Computed values

r2SCAN predicts that Zr2HgS (R-3m, no. 166) has a modulus of elasticity in shear of 50 GPa and a Young's modulus of 131 GPa. r2SCAN+rVV10 gives RbAuS3 (C2/c, no. 15) a modulus of elasticity in shear of 6 GPa and a Young's modulus of 17 GPa. r2SCAN gives Ti3NbAl2 (P-3m1, no. 164) a modulus of elasticity in shear of 68 GPa and a Young's modulus of 175 GPa. r2SCAN+rVV10 predicts that TlMn3O6 (C2/m, no. 12) has a modulus of elasticity in shear of 29 GPa and a Young's modulus of 77 GPa. PBE gives Mn2NiSi6 (Cmmm, no. 65) (non-spin-polarized) a modulus of elasticity in shear of 109 GPa and a Young's modulus of 268 GPa. r2SCAN gives Si (P4_12_12, no. 92) (non-spin-polarized) a modulus of elasticity in shear of 57 GPa and a Young's modulus of 142 GPa. When Si (Fd-3m) is measured, the shear modulus is 68.1 GPa (Voigt average of single-crystal constants) and the Young's modulus is 162 GPa. r2SCAN gives MnIr3Si2 (P2_1/m, no. 11) a modulus of elasticity in shear of 64 GPa and a Young's modulus of 172 GPa. r2SCAN predicts that ScAuGe (P6_3mc, no. 186) has a modulus of elasticity in shear of 51 GPa and a Young's modulus of 132 GPa. r2SCAN predicts that LaCoBeSi2 (I-4m2, no. 119) has a modulus of elasticity in shear of 77 GPa and a Young's modulus of 188 GPa. PBE predicts that NaLaB8 (Cmmm, no. 65) has a modulus of elasticity in shear of 112 GPa and a Young's modulus of 268 GPa. r2SCAN predicts that NaNpO4 (C2/m, no. 12) has a modulus of elasticity in shear of 27 GPa and a Young's modulus of 70 GPa. PBE gives TaSn2 (Fddd, no. 70) a modulus of elasticity in shear of 50 GPa and a Young's modulus of 130 GPa.